Simulation summary

r²SCAN+rVV10//rev-vdW-DF2 predicts that the surface reaction Si2H6(ads) → 2 SiH3(ads) on Ni/Si-terminated NiSi(111) with 1.7 CH2CHCH2 per nm² coadsorbed (1.16 nm² cell) (remark: the same calculation in rev-vdW-DF2 missed its lab check on clean surfaces' barriers; the saddle has no imaginary mode on a rigid slab; the surface itself rearranges; an earlier saddle may be higher; it binds differently on the clean surface) has an energy of the transition state less that on the clean surface, both relative to the gas of -0.39 eV.

optB88-vdW//rev-vdW-DF2 predicts that conversion of surface-bound Ir(N,N′-dimethylacetamidinato)(CO)2 into Ir(CH3NC(CH3)NCH2)(CO)2* and an adsorbed H atom on a (111) iridium surface with a coadsorbed CN layer of 6.2 per nm² (1.61 nm² cell, Me-amd: N,N'-dimethylacetamidinate) (remark: the same calculation in rev-vdW-DF2 missed its lab check on clean surfaces' barriers; the layer rearranges into a higher form than its reference, and a lower one may exist; the search may have missed a lower arrangement of the layer; it binds differently on the clean surface; the clean surface's cell may differ in width; the top lies below the separated reactants or products) has an energy of the transition state less that on the clean surface, both relative to the gas of -0.43 eV.

rev-vdW-DF2 gives the reaction Ru(Me-amd)2(CO)2* → Ru(CH3NC(CH3)NCH2)(Me-amd)(CO)2* + H* on Ru(0001) precovered with 23.9 B per nm² (1.59 nm² cell, Me-amd: N,N'-dimethylacetamidinate) (remark: this method missed its lab check on clean surfaces' barriers; the saddle has no imaginary mode on a rigid slab; the surface itself rearranges; the search may have missed a lower arrangement of the layer; the clean surface was searched harder than the layer; it binds differently on the clean surface) an energy of the transition state less that on the clean surface, both relative to the gas of 2.20 eV.

rev-vdW-DF2 gives the reaction Ni(iPr-amd)2* → Ni(CH3CH(CH3)NC(CH3)NC(CH3)CH3)(iPr-amd)* + H* on Al/Ni-terminated NiAl(110) precovered with 4.9 C2H5 per nm² (1.64 nm² cell, iPr-amd: N,N'-diisopropylacetamidinate) (remark: this method missed its lab check on clean surfaces' barriers; the barrier may be too high, as the path starts above the reactants' lowest state; the clean surface was searched harder than the layer; it binds differently on the clean surface) an energy of the transition state less that on the clean surface, both relative to the gas of 1.63 eV.

rev-vdW-DF2 predicts that the reaction Si2H6* → SiH3SiH2* + H* on Si-terminated C54-TiSi2(111) precovered with 3.9 (Cp) per nm² (1.82 nm² cell) (remark: this method missed its lab check on clean surfaces' barriers; the layer has a lower arrangement that the search missed; the saddle has no imaginary mode on a rigid slab; getting through the layer probably has a higher barrier; it binds differently on the clean surface; the clean surface's cell may differ in width) has an energy of the transition state less that on the clean surface, both relative to the gas of 0.92 eV.

r²SCAN+rVV10//rev-vdW-DF2 gives decomposition of adsorbed Mo(PF3)6 to adsorbed Mo(PF3)5 and adsorbed PF3 on Mo(110) with 6.8 preadsorbed O atoms per nm² (1.75 nm² cell) (remark: the same calculation in rev-vdW-DF2 missed its lab check on clean surfaces' barriers; the clean surface's cell may differ in width; the clean surface's value is doubtful) an energy of the transition state less that on the clean surface, both relative to the gas of 0.39 eV.

r²SCAN+rVV10//rev-vdW-DF2 predicts that the reaction AlH3(N(CH3)3)* → AlH3* + N(CH3)3* on Al-terminated RuAl(100) precovered with 1.9 chd per nm² (1.61 nm² cell, chd: 1,3-cyclohexadiene) (remark: the same calculation in rev-vdW-DF2 missed its lab check on clean surfaces' barriers; only an estimate, as no saddle converged; the clean surface's cell may differ in width) has an energy of the transition state less that on the clean surface, both relative to the gas of 0.11 eV.

RPBE//rev-vdW-DF2 gives the dissociation of adsorbed Al(CH3)2Cl into adsorbed Al(CH3)Cl and CH3 on the Al-terminated θ-CuAl2(001) surface bearing 2.2 hfac per nm² (1.83 nm² cell, hfac: hexafluoroacetylacetonate) (remark: the layer has a lower arrangement that the search missed; counts from the reactant's rearranged layer; the top may be too high, as its layer is in a higher form than the reactant's; the search may have missed a lower arrangement of the layer; it binds differently on the clean surface; the clean surface's cell may differ in width) an energy of the transition state less that on the clean surface, both relative to the gas of 1.68 eV.

optB88-vdW//rev-vdW-DF2 predicts that the reaction TiI4* → TiI3* + I* on Al-terminated γ-TiAl(110) precovered with 17.5 Al per nm² (1.37 nm² cell) (remark: the same calculation in rev-vdW-DF2 missed its lab check on clean surfaces' barriers; it binds differently on the clean surface; DFT didn't follow the whole path; the clean surface's value is doubtful) has an energy of the transition state less that on the clean surface, both relative to the gas of -1.05 eV.

optB88-vdW//rev-vdW-DF2 gives the reaction Al(CH3)2Cl* → Al(CH3)Cl* + CH3* on Al-terminated Al3Ta(110) precovered with 3.6 N(CH3)2 per nm² (1.4 nm² cell) (remark: the same calculation in rev-vdW-DF2 missed its lab check on clean surfaces' barriers; the layer rearranges into a higher form than its reference, and a lower one may exist; the clean surface was searched harder than the layer; the clean surface's value is doubtful) an energy of the transition state less that on the clean surface, both relative to the gas of 0.86 eV.

r²SCAN+rVV10//rev-vdW-DF2 predicts that the reaction AlH3(N(CH3)3)* → AlH3* + N(CH3)3* on Rh(111) precovered with 9.9 F per nm² (1.01 nm² cell) (remark: the same calculation in rev-vdW-DF2 missed its lab check on clean surfaces' barriers; the energy of spin polarization is rev-vdW-DF2's; the clean surface was searched harder than the layer; the slab's lower magnetic state isn't used) has an energy of the transition state less that on the clean surface, both relative to the gas of 1.30 eV.

RPBE//rev-vdW-DF2 gives H loss from SiH3CH3* to give SiH2CH3* and H* on the Si-terminated (111) facet of CoSi2 already carrying 5.4 Co adatoms per nm² (1.12 nm² cell) (remark: the saddle has no imaginary mode on a rigid slab; it binds differently on the clean surface) an energy of the transition state less that on the clean surface, both relative to the gas of -1.64 eV.